DFT results

bare TiSi2 (001) substrate (C54 phase), surface Ti atom (bonded to 7 Si, and to F of the adsorbate; 0.1 Å above the adsorbate-free surface's top heavy atom; one of 3 alike) beside reacted WF6 (split into F4W (on Si and Ti), F (on Si and Ti) and F (on Ti)), θ = 0.64 nm⁻² by r²SCAN+rVV10 (remark: the thin slab distorts; the surface is metastable, as it has a lower form; other products may be lower) => shortest Ti–Si bond length 2.64 Å, maximum Ti–Si bond length 2.85 Å, titanium–fluorine bond distance to the adsorbate 1.79 Å